Crystal; Case; Method; Remark; Activation energy relative to the separately adsorbed reactants [eV]
reaction N(CH3)2* + N2H4* → HN(CH3)2* + NH2NH* on N-terminated ε-TaN(10-11); -; r²SCAN+rVV10//rev-vdW-DF2; the same calculation in rev-vdW-DF2 missed its lab check; 0.39
TiF₄* + H* → TiF₃* + HF* on γ-TiAl(110) (Al termination); -; RPBE//rev-vdW-DF2; -; 2.49
surface step Al(C₂H₅)₂* + CoCl₂* → Al(C₂H₅)₂Cl* + CoCl* on the Al/Co-terminated (110) face of CoAl; -; r²SCAN+rVV10//rev-vdW-DF2; "the same calculation in rev-vdW-DF2 missed its lab check; the energy of spin polarization is rev-vdW-DF2's; the saddle has no imaginary mode on a rigid slab; close to its periodic image, so may depend on the cell's size; may be too high, as its change with spin is borrowed; the saddle is only one stage's, and another may be higher; the barrier may be too low, as DFT didn't follow the whole path; DFT didn't follow the whole path; the slab's lower magnetic state isn't used"; 0.86
reaction CH₃CHC(O)CCHC* + O* → CH₂CHC(O)CCHC* + OH* on the Mo(110) surface; -; optB88-vdW//rev-vdW-DF2; the same calculation in rev-vdW-DF2 missed its lab check; 1.44
surface step Si₂H₆* + Br* ⟶ SiH₃SiH₂* + HBr* on Mo₃Si(110) terminated by Si; -; RPBE//rev-vdW-DF2; an adsorbate has partly split; 0.93
reaction RuO₃(OH)* + H* → RuO₃* + H₂O* on the Ru(10-15) surface; -; rev-vdW-DF2; "this method missed its lab check; the saddle is only one stage's, and another may be higher; DFT didn't follow the whole path"; 1.15
the reaction Ti(Cp)* + H* → Ti* + CpH* on Al-terminated Al3Ti(110); -; optB88-vdW//rev-vdW-DF2; "the same calculation in rev-vdW-DF2 missed its lab check; the saddle is only one stage's, and another may be higher; DFT didn't follow the whole path"; 2.76
step in which adsorbed Rh(CH₂CHCH₂)₂ and adsorbed H react to give adsorbed Rh(CH₂CHCH₂) and adsorbed CH₃CHCH₂ on Al/Rh-terminated RhAl(110); -; optB88-vdW//rev-vdW-DF2; the same calculation in rev-vdW-DF2 missed its lab check; 0.73
reaction IrCl(CO)₃* + H* → Ir(CO)₃* + HCl* on the Ir(111) surface; -; optB88-vdW//rev-vdW-DF2; the same calculation in rev-vdW-DF2 missed its lab check; 1.11
the reaction CH2CN* + O* → CHCN* + OH* on W(110); -; rev-vdW-DF2; this method missed its lab check; 1.69
conversion of adsorbed TaBr₅ and adsorbed AlH₃ into adsorbed AlH₃Br and adsorbed TaBr₄ on Al-terminated Al₃Ta(110); -; r²SCAN+rVV10//rev-vdW-DF2; the same calculation in rev-vdW-DF2 missed its lab check; 1.08
step in which adsorbed H₂O and adsorbed Cl react to give adsorbed HCl and adsorbed OH on Ni/Si-terminated NiSi(111); -; rev-vdW-DF2; "this method missed its lab check; the top lies below the separated reactants or products"; 0.44
O* + NH* → OH* + N* on PtSi(011) (Si termination, cell axes b < a < c); -; rev-vdW-DF2; "this method missed its lab check; the surface itself rearranges; the barrier may be too low, as DFT didn't follow the whole path"; 1.14
the reaction CH3C(CH3)N* + O* → CH3C(CH2)N* + OH* on Ni(111); -; rev-vdW-DF2; this method missed its lab check; 0.99
reaction CH₃* + O* → CH₂* + OH* on the Pt(111) surface; -; optB88-vdW//rev-vdW-DF2; the same calculation in rev-vdW-DF2 missed its lab check; 1.54
reaction Ni(Me-amd)* + H* → Ni* + HMe-amd* on Al/Ni-terminated NiAl(110); HMe-amd: N,N'-dimethylacetamidine, Me-amd: N,N'-dimethylacetamidinate; r²SCAN+rVV10//rev-vdW-DF2; "the same calculation in rev-vdW-DF2 missed its lab check; the saddle is only one stage's, and another may be higher; DFT didn't follow the whole path"; 1.25
Langmuir–Hinshelwood reaction IrCl(CO)₃* + SiCl₃* → Ir(CO)₃* + SiCl₄* on the Si termination of IrSi(011) (axis convention b < a < c); -; optB88-vdW//rev-vdW-DF2; "the same calculation in rev-vdW-DF2 missed its lab check; the surface itself rearranges; only an estimate, as no saddle converged"; 1.73
reaction TiCpCl3* + H* → TiCpCl2* + HCl* on Si-terminated C54-TiSi2(111); -; rev-vdW-DF2; "this method missed its lab check; only an estimate, as no saddle converged"; 0.96
reaction CH₂NCH* + O* → CH₂NC* + OH* on the Cu(111) surface; -; RPBE//rev-vdW-DF2; -; 0.68
the reaction cyclo[CCHCHCHCHCH]* + O* → cyclo[CCCHCHCHCH]* + OH* on Rh(211); -; optB88-vdW//rev-vdW-DF2; the same calculation in rev-vdW-DF2 missed its lab check; 1.23
reaction MoOCl4* + Si* → MoOCl3* + SiCl* on Si-terminated tetragonal MoSi2(112) precovered with 16.9 Si per nm²; 1.24 nm² of surface per periodic cell; optB88-vdW//rev-vdW-DF2; "the same calculation in rev-vdW-DF2 missed its lab check on clean surfaces' barriers; the surface itself rearranges; the layer rearranges into a lower form than its reference; the layer has a lower arrangement that the search missed; the barrier may be too high, as the path starts above the reactants' lowest state; the barrier may be too low, as DFT didn't follow the whole path; DFT didn't follow the whole path"; 1.18
reaction MoCp2(NH)* + H* → MoCp(NH)* + CpH* on Mo/N-terminated β-Mo2N(001); -; rev-vdW-DF2; "this method missed its lab check; the program warned about an electronic state; a lower path, on which other bonds change too, may exist"; 1.40
reaction Ni(CH2CHCH2)(Cp)* + H* → Ni(CH2CHCH2)* + CpH* on Si-terminated NiSi2(111); -; RPBE//rev-vdW-DF2; "the path may rise further; only an estimate, as no saddle converged"; 1.19
the reaction ZrI4* + SiCl3* → ZrI3* + SiCl3I* on Si-terminated ZrSi2(021) (axes c < a < b); -; r²SCAN+rVV10//rev-vdW-DF2; "the same calculation in rev-vdW-DF2 missed its lab check; close to its periodic image, so may depend on the cell's size; the top lies below the separated reactants or products"; 0.71
reaction Ti(CH3CH(CH3)O)* + H* → Ti* + CH3CH(CH3)OH* on N/Ti-terminated TiN(100); -; RPBE//rev-vdW-DF2; "the saddle is only one stage's, and another may be higher; DFT didn't follow the whole path"; 1.41
step in which adsorbed ScCl₂ and adsorbed H react to give adsorbed ScCl and adsorbed HCl on Al/Sc-terminated Al₃Sc(111); -; RPBE//rev-vdW-DF2; only an estimate, as no saddle converged; 2.53
conversion of adsorbed TaF₅ and adsorbed SiH₃ into adsorbed TaF₄ and adsorbed SiH₃F on Si-terminated TaSi₂(10-12); -; r²SCAN+rVV10//rev-vdW-DF2; "the same calculation in rev-vdW-DF2 missed its lab check; the saddle is only one stage's, and another may be higher; DFT didn't follow the whole path"; 0.66